First-principles data

Compound & System & Functional & Remark & Position of the reacted slab's lowest empty electronic state relative to E_vac after release of any product gas [eV] \\
\hline
H-covered Si(111) & reaction SiCl4(g) + H* → SiCl3* + HCl(g) (exchange with a surface group; the two bonds swap partners) at a surface Si atom, 1.15 nm² cell & r²SCAN+rVV10 & its k-points omit Γ, so the gap may be too wide & -4.06 \\